Simulation summary

* Mo₈Ga₄₀Ge (#148), neutral boron interstitial, pure-element reservoirs, 49-atom supercell: HSE06 (remark: doubtful: it includes the strain energy of another functional's geometry) energy of formation 0.88 eV